First-principles data

lanthanum and vanadium co-doped ZrO2, monoclinic P21/c polymorph, 9.38% and 9.38% of cation sites respectively, stress-free, Zr26La3V3O64 SQS supercell, one configuration by r2SCAN+rVV10 -> effective coordination number of La 6.4, mean bond length of La 2.358 Å, effective coordination number of Zr 6.3, mean bond length of Zr 2.134 Å, effective coordination number of V 4.3, mean bond length of V 1.805 Å
antipolar Pbca-ZrO2 with 3.12% of the host cations replaced by lanthanum and 3.12% by vanadium, stress-free, Zr30LaVO64 SQS supercell, one configuration by r2SCAN+rVV10 -> effective coordination number of La 6.8, mean bond length of La 2.377 Å, effective coordination number of Zr 6.8, mean bond length of Zr 2.149 Å, effective coordination number of V 4.5, mean bond length of V 1.871 Å
antipolar orthorhombic (Pbca) HfO2 with La on 6.25% of the cation sites and compensating vacancies on 1.56% of the O sites, clamped to the polar phase's (111) plane at +1% biaxial strain, in its own lowest orientation, one quasi-random Hf30La2O63 cell by r2SCAN+rVV10 -> effective coordination number of La 6.6, mean bond length of La 2.398 Å, effective coordination number of Hf 6.7, mean bond length of Hf 2.139 Å, effective coordination number of O 3.4, mean bond length of O 2.143 Å
lanthanum and vanadium co-doped HfO2, monoclinic P21/c polymorph, 3.12% and 3.12% of cation sites respectively, stress-free, Hf30LaVO64 SQS supercell, one configuration by r2SCAN+rVV10 -> effective coordination number of La 6.7, mean bond length of La 2.344 Å, effective coordination number of Hf 6.7, mean bond length of Hf 2.127 Å, effective coordination number of V 4.2, mean bond length of V 1.852 Å
lanthanum and tungsten co-doped ZrO2, monoclinic P21/c polymorph, 12.5% and 6.25% of cation sites respectively, stress-free, Zr26La4W2O64 SQS supercell, one configuration by r2SCAN+rVV10 (remark: the monoclinic phase is strongly distorted) -> effective coordination number of La 6.9, mean bond length of La 2.401 Å, effective coordination number of Zr 6.1, mean bond length of Zr 2.127 Å, effective coordination number of W 5.6, mean bond length of W 1.907 Å